crystal, symmetry, functional, result, lab value
β-gallium(II) selenide, -, r2SCAN+rVV10 shifted to the HSE06 gap, n(0) 2.67; clamped-ion dielectric permittivity ε(∞) 7.12; n(589 nm) 2.89; birefringence in the long-wavelength limit 0.054; Δn(589 nm) 0.035; direct optical absorption onset E_onset at 1 μm⁻¹ 2.13 eV, "electronic permittivity 5.76 (hexagonal, along c); GaSe (phase not stated): refractive index 3 (at 514 nm), size of the birefringence 0.373 (single crystal, negative uniaxial)"
RbAs4O6At, P6/mmm, r2SCAN+rVV10 shifted to the HSE06 gap, n(0) 2.13; clamped-ion dielectric permittivity ε(∞) 4.52; n(589 nm) 2.22; birefringence in the long-wavelength limit 0.166; Δn(589 nm) 0.204; Abbe number 15, -
Bi3(Se2O5)(SeO3)3F, P21, r2SCAN shifted to the HSE06 gap + spin-orbit coupling, n(0) 2.01; clamped-ion dielectric permittivity ε(∞) 4.03; n(589 nm) 2.07; birefringence in the long-wavelength limit 0.033; Δn(589 nm) 0.035; Abbe number 22, -
RaCuSi2O6, I4/mmm, r2SCAN shifted to the HSE06 gap, n(0) 1.67; clamped-ion dielectric permittivity ε(∞) 2.80; n(589 nm) 1.69; birefringence in the long-wavelength limit 0.040; Δn(589 nm) 0.047; Abbe number 48, -
SrNiReO6, C2, r2SCAN+U shifted to the HSE06 gap, n(0) 2.26; clamped-ion dielectric permittivity ε(∞) 5.12; n(589 nm) 2.41; birefringence in the long-wavelength limit 0.265; Δn(589 nm) 0.353; Abbe number 9.6, -
lanthanum orthotellurate (La2TeO6), P21/c, r2SCAN shifted to the HSE06 gap, n(0) 1.89; clamped-ion dielectric permittivity ε(∞) 3.59; n(589 nm) 1.92; birefringence in the long-wavelength limit 0.045; Δn(589 nm) 0.047; Abbe number 45, -
La2Al2GeS8, Cmc21, r2SCAN shifted to the HSE06 gap, n(0) 2.39; clamped-ion dielectric permittivity ε(∞) 5.71; n(589 nm) 2.51; birefringence in the long-wavelength limit 0.063; Δn(589 nm) 0.075; Abbe number 16, -
Rb2AsBr5, I4mm, r2SCAN+rVV10 shifted to the HSE06 gap, n(0) 1.97; clamped-ion dielectric permittivity ε(∞) 3.88; n(589 nm) 2.07; birefringence in the long-wavelength limit 0.230; Δn(589 nm) 0.299; Abbe number 12, -